First-principles data

[HSE06+D3(BJ)] NbPtS3Se (Pm): theoretical E_gap = 0.00 eV
[evGW@r²SCAN] PtTeBr2 (P21/m): theoretical E_gap = 2.24 eV
[hybrid DFT (HSE06)] MgAs2 (I4122), +3.6% [110]/[001] shear strain: theoretical E_gap = 1.49 eV
[DFT (r2SCAN)] GaSb (P63mc), in the InSb lattice: theoretical E_gap = 0.00 eV; vs observed: unstrained GaSb (phase not stated): band gap = 0.68 eV (300 K, thermal band gap)
[hybrid DFT (HSE06)] Ti2HfMoC4 (P2/m), in the Ti2WMoC4 lattice: theoretical E_gap = 0.00 eV
[SCAN0] Ga5AlAs4Sb2 (Pmm2): theoretical E_gap = 1.53 eV
[rVV10] Re2S3Se (Pm): theoretical E_gap = 0.00 eV
[hybrid DFT (HSE06)] Pd4CuGaP (P4/mmm): theoretical E_gap = 0.00 eV